First-principles data

Crystal & Space group & Method & Volume [A^3/atom] \\
\hline
TaNbRu3Co3 & P4mm & SevenNet-0 (machine-learned potential) & 13.5 \\